First-principles data

* aqueous oxidation of the Si-H bond of SiH(GeH₃)₂-H (a SiGe cluster model) by H₂O₂ with NH₃, nonconcerted oxidation, 3 additional explicit H₂O, 1 M preformed etchant complex: ωB97M-V/SMD//B3LYP-D4 (remark: this method missed its lab check; the change with temperature is unreliable) activation free energy at 80 °C (largest rise from the reactants or any earlier minimum) 128.3 kJ mol⁻¹, log10 of the reaction rate per bond in 1/s from the Eyring equation at 80 °C with the preassociated etchant complex at 1 M -6.1
* aqueous cleavage of the Ga-O bond of Ga(OH)2(H2O)-OSn(OH)3 (a cluster model of an oxide of In, Ga, Zn or Sn, such as IGZO or ITO) by HF with H3O⁺, 1 M pre-complexed etchant, +3 explicit H2O, new metal-ligand bond forms first: ωB97M-V/SMD//B3LYP-D4 (remark: this method missed its lab check; the change with temperature is unreliable; the metal has fewer neighbors than in many solids, so may react far more easily than its film; the metal may hold too few waters; ωB97M-V's barriers on metals are below measured ones; forms with a further bridge, which can be much lower, were left out) activation free energy at 80 °C (largest rise from the reactants or any earlier minimum) 55.2 kJ mol⁻¹, log10 of the reaction rate per bond in 1/s from the Eyring equation at 80 °C with the preassociated etchant complex at 1 M 4.7
* OH⁻ attack on a Si(OH)₂F-GeH₃ cluster representing SiGe with Si–Ge bond rupture in aqueous medium, 3 additional explicit water molecules, 1 M etchant, associative mechanism: ωB97M-V/SMD//B3LYP-D4 (remark: this method missed its lab check; the change with temperature is unreliable; ωB97M-V's barriers for Ge and SiGe are far above those from measured etch rates) activation free energy at 80 °C (largest rise from the reactants or any earlier minimum) 52.2 kJ mol⁻¹, decadic logarithm of the Eyring–Polanyi rate per bond in s⁻¹ at 80 °C with etchant at 1 mol dm⁻³ 5.2
* the aqueous cleavage of the Ge-O bond of Ge(GeH3)(OH)2-OGeH3 (a cluster model of germanium's native oxide) by HCl, 3 further explicit waters, etchant at 1 mol/L, its parts already together, associative path: ωB97M-V/SMD//B3LYP-D4 (remark: this method missed its lab check; the change with temperature is unreliable) activation free energy at 80 °C (largest rise from the reactants or any earlier minimum) 27.7 kJ mol⁻¹, log10 of the reaction rate per bond in 1/s from the Eyring equation at 80 °C with the preassociated etchant complex at 1 M 8.8
* aqueous cleavage of the Si-H bond of SiH(CH3)2-H (a cluster model of hydrogen-rich SiC or SiCO) by water, direct reaction in pure water with 3 more waters included explicitly, no intermediate adduct: ωB97M-V/SMD//B3LYP-D4 (remark: this method missed its lab check; the change with temperature is unreliable) activation free energy at 80 °C (largest rise from the reactants or any earlier minimum) 158.6 kJ mol⁻¹, log10 of the Eyring rate constant per bond (s⁻¹) in pure water at 80 °C -10.6, activation free energy at 160 °C (largest rise from the reactants or any earlier minimum) 172.1 kJ mol⁻¹, log10 of the Eyring rate constant per bond (s⁻¹) in pure water at 160 °C -7.8
* aqueous-phase oxidative attack of Br₂ on the Ge–Ge bond of a GeH₂(GeH₃)-GeH₃ cluster representing germanium, oxidation in a single elementary step, 1 molar etchant, 3 more waters included explicitly: ωB97M-V/SMD//B3LYP-D4 (remark: this method missed its lab check; the change with temperature is unreliable; ωB97M-V's barriers for Ge and SiGe are far above those from measured etch rates) activation free energy at 80 °C (largest rise from the reactants or any earlier minimum) 113.5 kJ mol⁻¹, decadic logarithm of the Eyring–Polanyi rate per bond in s⁻¹ at 80 °C with etchant at 1 mol dm⁻³ -3.9
* cleavage of the Ge–Ge bond in the Ge cluster model GeH(OH)₂-GeH₃ by aqueous NH₂O⁻, 3 additional explicit water molecules, 1 M etchant, associative mechanism: ωB97M-V/SMD//B3LYP-D4 (remark: this method missed its lab check; the change with temperature is unreliable; ωB97M-V's barriers for Ge and SiGe are far above those from measured etch rates) activation free energy at 80 °C (largest rise from the reactants or any earlier minimum) 80.5 kJ mol⁻¹, decadic logarithm of the Eyring–Polanyi rate per bond in s⁻¹ at 80 °C with etchant at 1 mol dm⁻³ 1.0
* rupture of the Ta–O bond of TaO(OH)₂-OTaO(OH)₂ (a molecular model of Ta₂O₅) on attack by acetic acid in water, plus 3 explicit H2O, etchant conc. 1 M, route beginning with attachment of the incoming group to the metal: ωB97M-V/SMD//B3LYP-D4 (remark: this method missed its lab check; the change with temperature is unreliable; the metal has fewer neighbors than in many solids, so may react far more easily than its film; the metal may hold too few waters; ωB97M-V's barriers on metals are below measured ones; forms with a further bridge, which can be much lower, were left out) activation free energy at 80 °C (largest rise from the reactants or any earlier minimum) 54.4 kJ mol⁻¹, decadic logarithm of the Eyring–Polanyi rate per bond in s⁻¹ at 80 °C with etchant at 1 mol dm⁻³ 4.8
* H₃PO₄-aided attack of water that breaks the Ge–Ge bond of the Ge cluster model Ge(GeH₃)₃-GeH₃ in the aqueous phase, microsolvated by 3 additional H2O, c(etchant) = 1 mol/L, direct path without an adduct: ωB97M-V/SMD//B3LYP-D4 (remark: this method missed its lab check; the change with temperature is unreliable; ωB97M-V's barriers for Ge and SiGe are far above those from measured etch rates) activation free energy at 80 °C (largest rise from the reactants or any earlier minimum) 187.0 kJ mol⁻¹, decadic logarithm of the Eyring–Polanyi rate per bond in s⁻¹ at 80 °C with etchant at 1 mol dm⁻³ -14.8, activation free energy at 160 °C (largest rise from the reactants or any earlier minimum) 201.9 kJ mol⁻¹, decadic logarithm of the Eyring–Polanyi rate per bond in s⁻¹ at 160 °C with etchant at 1 mol dm⁻³ -11.4
* aqueous cleavage of the Si-O bond of Si(OH)3-OB(OH)3⁻ (a cluster model of borosilicate glass) by HO2⁻ (keeping its O-O bond), 3 additional explicit water molecules, 1 M etchant, associative mechanism: ωB97M-V/SMD//B3LYP-D4 (remark: this method missed its lab check; the change with temperature is unreliable; continuum solvation is poor at so high a charge) activation free energy at 80 °C (largest rise from the reactants or any earlier minimum) 75.3 kJ mol⁻¹, decadic logarithm of the Eyring–Polanyi rate per bond in s⁻¹ at 80 °C with etchant at 1 mol dm⁻³ 1.7
* Si–O bond cleavage in SiF₃-OAl(OH)₂(H₂O) (aluminum silicate cluster model) by HF in aqueous solution, 3 additional explicit water molecules, 1 M etchant, associative mechanism: ωB97M-V/SMD//B3LYP-D4 (remark: this method missed its lab check; the change with temperature is unreliable; the metal has fewer neighbors than in many solids, so may react far more easily than its film; the metal may hold too few waters; forms with a further bridge, which can be much lower, were left out) activation free energy at 80 °C (largest rise from the reactants or any earlier minimum) 40.9 kJ mol⁻¹, decadic logarithm of the Eyring–Polanyi rate per bond in s⁻¹ at 80 °C with etchant at 1 mol dm⁻³ 6.8
* solution-phase Si-Si bond oxidation of SiH(SiH₃)₂-SiH₃ (Si cluster model, oxidizer: H₂O₂, solvent: water), microsolvated by 2 additional H2O, c(etchant) = 1 mol/L, oxidation in multiple steps: ωB97M-V/SMD//B3LYP-D4 (remark: this method missed its lab check; the change with temperature is unreliable) activation free energy at 80 °C (largest rise from the reactants or any earlier minimum) 139.7 kJ mol⁻¹, decadic logarithm of the Eyring–Polanyi rate per bond in s⁻¹ at 80 °C with etchant at 1 mol dm⁻³ -7.8
* H₂O₂-mediated Sn–O bond scission in the SnO model cluster Sn(OH)-OSnOH in water without cleavage of the etchant's O–O bond, plus 3 explicit H2O, etchant conc. 1 M, route beginning with attachment of the incoming group to the metal: ωB97M-V/SMD//B3LYP-D4 (remark: this method missed its lab check; the change with temperature is unreliable; the metal has fewer neighbors than in many solids, so may react far more easily than its film; the metal may hold too few waters; ωB97M-V's barriers on metals are below measured ones; forms with a further bridge, which can be much lower, were left out) activation free energy at 80 °C (largest rise from the reactants or any earlier minimum) 39.3 kJ mol⁻¹, decadic logarithm of the Eyring–Polanyi rate per bond in s⁻¹ at 80 °C with etchant at 1 mol dm⁻³ 7.1
* aqueous cleavage of the Ge-O bond of Ge(GeH3)2(OH)-OGeH3 (a cluster model of germanium's native oxide) by F⁻, 3 additional explicit water molecules, 1 M etchant, associative mechanism: ωB97M-V/SMD//B3LYP-D4 (remark: this method missed its lab check; the change with temperature is unreliable) activation free energy at 80 °C (largest rise from the reactants or any earlier minimum) 89.2 kJ mol⁻¹, decadic logarithm of the Eyring–Polanyi rate per bond in s⁻¹ at 80 °C with etchant at 1 mol dm⁻³ -0.3
* Si-O bond-breaking step in the wet etch of SiF₃-OAl(OH)₂(H₂O) (cluster model of Al silicate) by aqueous F⁻, 3 additional explicit water molecules, 1 M etchant, associative mechanism: ωB97M-V/SMD//B3LYP-D4 (remark: this method missed its lab check; the change with temperature is unreliable; the metal has fewer neighbors than in many solids, so may react far more easily than its film; the metal may hold too few waters; forms with a further bridge, which can be much lower, were left out) activation free energy at 80 °C (largest rise from the reactants or any earlier minimum) 30.7 kJ mol⁻¹, decadic logarithm of the Eyring–Polanyi rate per bond in s⁻¹ at 80 °C with etchant at 1 mol dm⁻³ 8.3
* Si–O bond cleavage in SiF₃-OSn(OH)₃ (tin silicate cluster model) by HF in aqueous solution, 3 additional explicit water molecules, 1 M etchant, associative mechanism: ωB97M-V/SMD//B3LYP-D4 (remark: this method missed its lab check; the change with temperature is unreliable; the metal has fewer neighbors than in many solids, so may react far more easily than its film; the metal may hold too few waters; forms with a further bridge, which can be much lower, were left out) activation free energy at 80 °C (largest rise from the reactants or any earlier minimum) 27.7 kJ mol⁻¹, decadic logarithm of the Eyring–Polanyi rate per bond in s⁻¹ at 80 °C with etchant at 1 mol dm⁻³ 8.8
* Zr–N bond-breaking step in wet etching of surface-oxidized zirconium nitride by aqueous HF with H₃O⁺ (ZrF₃-NHZr(OH)₃ cluster), 1 M pre-complexed etchant, +3 explicit H2O, new metal-ligand bond forms first: ωB97M-V/SMD//B3LYP-D4 (remark: this method missed its lab check; the change with temperature is unreliable; the metal has fewer neighbors than in many solids, so may react far more easily than its film; the metal may hold too few waters; ωB97M-V's barriers on metals are below measured ones; forms with a further bridge, which can be much lower, were left out) activation free energy at 80 °C (largest rise from the reactants or any earlier minimum) 45.6 kJ mol⁻¹, log10 of the reaction rate per bond in 1/s from the Eyring equation at 80 °C with the preassociated etchant complex at 1 M 6.1
* the aqueous cleavage of the Sn-O bond of Sn(OH)3-OSi(OH)3 (a cluster model of a silicate of Sn) by HF with H3O⁺, 3 further explicit waters, etchant at 1 mol/L, its parts already together, a path on which the metal first binds the new group: ωB97M-V/SMD//B3LYP-D4 (remark: this method missed its lab check; the change with temperature is unreliable; the metal has fewer neighbors than in many solids, so may react far more easily than its film; the metal may hold too few waters; ωB97M-V's barriers on metals are below measured ones; forms with a further bridge, which can be much lower, were left out) activation free energy at 80 °C (largest rise from the reactants or any earlier minimum) 62.5 kJ mol⁻¹, log10 of the reaction rate per bond in 1/s from the Eyring equation at 80 °C with the preassociated etchant complex at 1 M 3.6
* HF₂⁻ attack on a TiF₃-OTi(OH)₃ cluster representing TiO₂ with Ti–O bond rupture in aqueous medium, plus 3 explicit H2O, etchant conc. 1 M, route beginning with attachment of the incoming group to the metal: ωB97M-V/SMD//B3LYP-D4 (remark: this method missed its lab check; the change with temperature is unreliable; the metal has fewer neighbors than in many solids, so may react far more easily than its film; the metal may hold too few waters; ωB97M-V's barriers on metals are below measured ones; forms with a further bridge, which can be much lower, were left out) activation free energy at 80 °C (largest rise from the reactants or any earlier minimum) 71.0 kJ mol⁻¹, decadic logarithm of the Eyring–Polanyi rate per bond in s⁻¹ at 80 °C with etchant at 1 mol dm⁻³ 2.4
* aqueous oxidation of the Si-Si bond of SiH(OSiH3)2-SiH3 (a cluster model of silicon's native oxide) by peracetic acid with HF, nonconcerted oxidation, 3 additional explicit H₂O, 1 M preformed etchant complex: ωB97M-V/SMD//B3LYP-D4 (remark: this method missed its lab check; the change with temperature is unreliable) activation free energy at 80 °C (largest rise from the reactants or any earlier minimum) 105.7 kJ mol⁻¹, log10 of the reaction rate per bond in 1/s from the Eyring equation at 80 °C with the preassociated etchant complex at 1 M -2.8
* breaking of the Si-O bond in a cluster model of SiO₂, Si(OSiH₃)(OH)₂-OSiH₃, on reaction with H₃PO₄ in the aqueous phase, 2 additional explicit water molecules, 1 M etchant, associative mechanism: ωB97M-V/SMD//B3LYP-D4 (remark: this method missed its lab check; the change with temperature is unreliable) activation free energy at 80 °C (largest rise from the reactants or any earlier minimum) 79.3 kJ mol⁻¹, decadic logarithm of the Eyring–Polanyi rate per bond in s⁻¹ at 80 °C with etchant at 1 mol dm⁻³ 1.1, activation free energy at 160 °C (largest rise from the reactants or any earlier minimum) 96.5 kJ mol⁻¹, decadic logarithm of the Eyring–Polanyi rate per bond in s⁻¹ at 160 °C with etchant at 1 mol dm⁻³ 1.3
* HF₂⁻ attack on a Si(OSiH₃)F₂-OSiH₃ cluster representing SiO₂ with Si–O bond rupture in aqueous medium, A-type (associative) path, +1 explicit H2O, 1 M etchant: ωB97M-V/SMD//B3LYP-D4 (remark: this method missed its lab check; the change with temperature is unreliable; with so few waters the barrier may be far off) activation free energy at 80 °C (largest rise from the reactants or any earlier minimum) 47.2 kJ mol⁻¹, decadic logarithm of the Eyring–Polanyi rate per bond in s⁻¹ at 80 °C with etchant at 1 mol dm⁻³ 5.9
* aqueous cleavage of the Si-C bond of SiF3-C≡CH (a cluster model of a low-k film, as made or after a plasma) by water, associative pathway in pure water, 3 extra explicit H2O: ωB97M-V/SMD//B3LYP-D4 (remark: this method missed its lab check; the change with temperature is unreliable) activation free energy at 80 °C (largest rise from the reactants or any earlier minimum) 85.8 kJ mol⁻¹, log10 of the Eyring rate constant per bond (s⁻¹) in pure water at 80 °C 0.2, activation free energy at 160 °C (largest rise from the reactants or any earlier minimum) 98.2 kJ mol⁻¹, log10 of the Eyring rate constant per bond (s⁻¹) in pure water at 160 °C 1.1
* Si–O bond breaking mediated by two HF in the SiO₂ model compound Si(OSiH₃)₂(OH)-OH in water, associative route in 1 M pre-associated etchant with 3 extra explicit solvent waters: ωB97M-V/SMD//B3LYP-D4 (remark: this method missed its lab check; the change with temperature is unreliable) activation free energy at 80 °C (largest rise from the reactants or any earlier minimum) 72.5 kJ mol⁻¹, log10 of the reaction rate per bond in 1/s from the Eyring equation at 80 °C with the preassociated etchant complex at 1 M 2.1